When neutral Cu in an interstitial position (Cu_i) in rhombohedral Y2CS in #166 (relative to the pure elements, supercell of 28 atoms) is calculated with r²SCAN+rVV10, the formation energy is 2.3 eV.

When neutral antisite Si on the C sublattice (Si_C) in orthorhombic SnSi4C in #44 (relative to the pure elements, supercell of 30 atoms) is calculated with r2SCAN meta-GGA, the formation energy is -1.6 eV.

We ran r2SCAN meta-GGA on neutral antisite Au on the Bi sublattice (Au_Bi) in tetragonal YAuBi2 intermetallic in #123 (relative to the pure elements, supercell of 32 atoms) and found that its formation energy is -0.3 eV.

We ran HSE06 hybrid DFT on a neutral Ga-on-Y antisite (8-fold site) in Y10Ga3As3 in P-62m (32-atom cell, from the pure elements) (remark: doubtful: it includes the strain energy of another functional's geometry) and found that its formation energy is 0.8 eV.

We ran N12 on neutral antisite P on the Fe sublattice (P_Fe) in tetragonal SrFe2P4 (strontium iron phosphide) in #139 (relative to the pure elements, supercell of 28 atoms) (remark: doubtful: it includes the strain energy of another functional's geometry) and found that its formation energy is 2.9 eV.

We ran r²SCAN+rVV10 on neutral antisite S on the Pd sublattice (S_Pd) (6-fold site) in cubic Pd3S4 (palladium sulfide) in #227 (sulfur-rich, 56 atoms/cell) and found that its formation energy is 1.5 eV.

We ran r²SCAN+D4 on a neutral vacancy on the As sublattice (V_As) (site 2 of 4) in rhombohedral Ga7P3As4 in #160 (relative to the pure elements, supercell of 42 atoms) (remark: doubtful: it includes the strain energy of another functional's geometry) and found that its formation energy is 3.8 eV.

We ran HSE06 hybrid DFT on a neutral Mn vacancy in CsLiMnTe2 in I-4m2 (45-atom cell, from the pure elements) (remark: not the ground state; doubtful: it includes the strain energy of another functional's geometry) and found that its formation energy is 3.3 eV.

We ran MS-B86bl on a neutral Si vacancy (3-fold site) in YAlSi2 in P-3m1 (32-atom cell, from the pure elements) (remark: doubtful) and found that its formation energy is -0.3 eV.

When a neutral vacancy on the Zn sublattice (V_Zn) in tetragonal Ca4ZnAl intermetallic in #123 (relative to the pure elements, supercell of 24 atoms) is calculated with mBEEF (remark: doubtful: it includes the strain energy of another functional's geometry), the formation energy is 1.1 eV.

When a neutral vacancy on the In sublattice (V_In) (next to 12 Ag) in monoclinic Ag10In3SnSb2 (silver indium tin antimonide) in #6 (relative to the pure elements, supercell of 32 atoms) is calculated with vdW-DF-cx (remark: doubtful: it includes the strain energy of another functional's geometry), the formation energy is 0.8 eV.

When a neutral vacancy on the Se sublattice (V_Se) in orthorhombic Cu2ZnSnSe2Te2 in #42 (relative to the pure elements, supercell of 32 atoms) is calculated with BEEF-vdW (remark: doubtful: it includes the strain energy of another functional's geometry), the formation energy is 1.6 eV.